DFT results

Crystal & Theory & Remark & Binding energy of the free neutral atom to the sheet (positive if bound) [eV] \\
\hline
adatom of H on free-standing monolayer WSe2 (2H) under 2% biaxial compression & rev-vdW-DF2 & the same atoms are lower as another defect; not checked against measurements & 0.48 \\